First-principles data

1. B2 PdAl [Pm-3m], r2SCAN structure: LAK + Boltzmann transport with a constant relaxation time (remark: the same calculation in r2SCAN missed its lab check on Hall coefficients for a constant mean free path) ordinary Hall coefficient R0 in the weak-field limit at 295 K (negative for electron-like carriers) 0.475 ×10⁻¹⁰ m³/C
2. scission of surface-bound SiI2CH2CHCH2 into surface-bound CH2CHCH2 and SiI2 on the Ni/Si termination of NiSi(111): RPBE//rev-vdW-DF2 (remark: no saddle was found on the path) barrier along the proposed path, relative to the adsorbed reactant 1.39 eV
3. gaseous PO2Br, name: bromodioxophosphorus: ωB97M-V//ωB97X-D3(BJ) change in cation energy upon geometry optimization from the neutral structure -0.18 eV, E(anion//anion) − E(anion//neutral) -1.41 eV
4. SiO2(101) (α-cristobalite, single SiOH: 4.9 nm⁻²), C atom (in C3H11HfO3Si; bonded to 3 H and Si; one of 3 alike) of the adsorbed product of the step Hf-O-H* + SiMe3(NMe2) → Hf-O-SiMe3* + HNMe2 (earlier: HfCl4 binds at O-H and loses Cl as HCl, then H2O replaces the grafted group's Cl with OH, releasing HCl (three times)), at a coverage of 0.61/nm²: r2SCAN+rVV10 (remark: the product may have lower forms) C-H bond distance 1.09 Å, C-Si bond distance 1.86 Å, height along the surface normal, measured from the adsorbate-free slab's topmost heavy atom 4.3 Å
5. InGaZnO4 in a low-density amorphous state at 5.53 g/cm³, Zn atom (bonded to 3 O; 3.27 Å from the defect) at an O vacancy (charge 0; the missing O was bonded to 1 Ga and 3 Zn; nearest metals Zn at 1.7 Å, Ga at 1.8 Å, Zn at 2.2 Å, Zn at 3.3 Å and Zn at 3.5 Å): HSE06 on r2SCAN geometries (remark: such values missed their lab check; a learned potential made the glass) ⁶⁷Zn NMR quadrupolar coupling parameter C_Q 50.4 MHz
6. Si [Fd-3m], under [211] uniaxial tensile stress: DFT (r2SCAN) length of the most stretched Si–Si bond at 0% tensile strain 2.356 Å, length of the most stretched Si–Si bond at 1% tensile strain 2.367 Å, length of the most stretched Si–Si bond at 2.5% tensile strain 2.387 Å, length of the most stretched Si–Si bond at 5% tensile strain 2.420 Å, length of the most stretched Si–Si bond at 7.5% tensile strain 2.460 Å, length of the most stretched Si–Si bond at 10% tensile strain 2.501 Å
7. bare Si0.5Ge0.5(100), with buckled dimers (p(2×2)) versus amorphous SiO2 with 4.1 OH per nm², initial uptake of PCl3 with no inhibitor, precursor partial pressure 10 Pa: transition-state theory on optB88-vdW//r2SCAN+rVV10 (no better than guessing on published processes) (remark: r2SCAN+rVV10 missed its lab check on sticking probabilities; first steps on ideal surfaces, not a film's selectivity; one patch of a glass that a learned potential made; the limits are for a further step that takes 1 s or no time; the slab has a lower form; this approach missed its lab check on selectivity; uptake on bare SiGe may be too high) lower-bound Δlog₁₀(uptake rate) at 600 °C (bare SiGe minus SiO2) 5.9, upper bound on the difference in log10 uptake rate at 600 °C (bare SiGe minus SiO2) 7.5
8. rutile TiO2 with 1 La for Ti and 1 interstitial H in 16 formula units, lowest arrangement found, stress-free, space group P1, the ideal rutile cell's axes a ≤ b, single domain at 0 K and fixed strain: r2SCAN+rVV10 with PBEsol's Born charges and ε∞ (remark: this method missed its lab check; the rutile cell is partly reconstructed; the rutile cell can't hold a distortion that may lower it; the cell is polar, so this may be a frozen ferroelectric's response; undoped rutile TiO2 comes out much too soft) lowest eigenvalue of ε(0) 109, middle eigenvalue of the static dielectric tensor 174, maximum static dielectric eigenvalue ε_max 231
9. initially bare amorphous HfO2, after replacing 10.0 O per nm² by S, 1.20 nm² cell: rev-vdW-DF2//r2SCAN+rVV10 (remark: a rebuilt layer, which a real surface needn't reach; one patch of a glass that a learned potential made; the slab may be too thin) surface-modification-induced change in vacuum level relative to the electrostatic potential at the slab center 1.33 eV
10. non-crystalline In–Ga–Zn oxide with [In]:[Ga]:[Zn] = 3:2:1, O atom (bonded to 3 In and 1 Ga at 1.94 to 2.28 Å), pristine, quenched model 2: r2SCAN with semicore states (remark: such values missed their lab check; a learned potential made the glass) NQCC C_Q for ¹⁷O -2.61 MHz
11. reaction Ru(Me-amd)2* + O* → Ru(Me-amd)* + CH3NC(CH3)(O)NCH3* on Ru(10-15), Me-amd: N,N'-dimethylacetamidinate: r2SCAN+rVV10//rev-vdW-DF2 (remark: this method puts whole depositions too far uphill) ΔE_rxn (species adsorbed separately) 0.79 eV
12. clean copper (111) surface, reaction [C6H4N3]* + Ru(tmm)(CO)3 → [C6H4N3]Ru(tmm)(CO)2* + CO (Ru(tmm)(CO)3 = tricarbonyl(trimethylenemethane)ruthenium) at a full inhibitor layer of benzotriazole (bound by benzotriazole → C6H4N3* + ½ H2; 4.7 per nm²), less one molecule per cell,, 10 Pa gas pressure, 1.48 nm² cell: transition-state theory on optB88-vdW//r2SCAN+rVV10 (remark: not checked against measurements; with estimated vibrations) log10 of the site-normalised net rate (s⁻¹) at 150 °C, parallel reactions not considered -20.1, log10 of the site-normalised net rate (s⁻¹) at 250 °C, parallel reactions not considered -16.4, log10 of the site-normalised net rate (s⁻¹) at 350 °C, parallel reactions not considered -13.8